Simulation summary

Q: What does r²SCAN+U give for K2Fe(SO4)2·6H2O(10-2) (P2_1/c) (terminated by half a layer of H, with half a layer of H and H beneath)?
A: The perpendicular relaxation of the outermost hydrogen atoms away from the slab's central plane is -1.00 Å.

Task: estimate the r2SCAN result for ZrMnSr2S5(130) (Cmc2_1) (terminated by 2 S, with S beneath, from the bulk band edges).
Answer: VBM depth below vacuum 5.54 eV

Q: What does DD-RSH-CAM give for H at an interstitial site in GaIn7O12 (C2/c)?
A: The (+1/0) donor level above the valence band is 3.73 eV and the (+1/0) donor level below the conduction band is 0.02 eV.

Task: estimate the r2SCAN result for TaZrSr2O6(001) (C2/m) (terminated by half a layer of Zr, with O beneath).
Answer: workfunction 2.35 eV

Task: estimate the r2SCAN result for a neutral vacant P site in Be2GeSiP4 (I-4) (μ_P at the P-rich limit).
Answer: formation enthalpy 3.18 eV

Task: estimate the r2SCAN result for RuSc3C4(001) (C2/m) (terminated by half a layer of Sc, with Sc, 2 C and Ru beneath).
Answer: perpendicular relaxation of the outermost scandium atoms away from the slab's central plane -0.19 Å

Q: What does r²SCAN with HSE06 band edges give for Cl on O's site in LaV3O9 (P21/m) (site 2e at 0.07 0.25 0.35) (remark: further charges may be stable)?
A: The unpaired-electron count n_unp at a net charge of +1 is 0.00 and the unpaired-electron count n_unp at a net charge of 0 is 1.

Q: What does r2SCAN give for full-Heusler GaNbNi2(110) (GaNbNi2-terminated, with GaNbNi2 beneath)?
A: The γ_surf is 1.99 J m-2.

Task: estimate the r2SCAN result for a random alloy of Cu2Cd0.25Mn0.75SiSe4 (Pmn21).
Answer: formation energy from the elements -0.50 eV/atom

Q: What does HSE06 give for AuTeCl (P2_1/c)?
A: The computed monolayer band gap is 2.10 eV.

Task: estimate the r²SCAN+U result for MnBa2TeO6 (Fm-3m).
Answer: net magnetization 0.00 Bohr magnetons per atom

Q: What does r2SCAN give for a dilute Pt solute in rock-salt VN (Fm-3m) (remark: it replaces N)?
A: The ΔH_soln (at solute saturation) is 4.43 eV and the relaxation volume ΔV_rel is 15.6 Å³ per solute atom.

Task: estimate the r2SCAN result for a random solid solution of (Fe0.25Pd0.75)2MnAl (I4/mmm).
Answer: average magnitude of the local Fe spin moment (atomic spheres) 2.34 μ_B and average magnitude of the local Mn spin moment (atomic spheres) 3.88 μ_B

Task: estimate the r²SCAN with HSE06 band edges result for Ag vacancy in Ag2CuAsS4 (I-4) (site 2c at 0 0.5 0.25, in the growth that favours it most).
Answer: formation energy (charge 0, Fermi level at VBM) 0.88 eV and formation energy (charge -1, Fermi level at VBM) 0.97 eV

Task: estimate the HSE06 result for SnMgCu2Te4(001) (I-42m) (terminated by half a layer of Cu, with 2 Te beneath, from the bulk band edges).
Answer: VBM depth below vacuum 5.11 eV

Q: What does r²SCAN with HSE06 band edges give for Ga vacancy in GaGeO3 (P-31m)?
A: The zero-phonon line for electron capture in charge state -2 is 1.42 eV, the structural relaxation energy after a defect of charge -2 captures an electron is 1.16 eV, the mean phonon energy Eph for capture of an electron by the -2 charge state is 54 meV, the lower limit of the Huang-Rhys parameter for electron capture at q = -2 is 21.5 and the classical CC-diagram barrier to nonradiative electron trapping by a defect of charge -2 is 0.01 eV.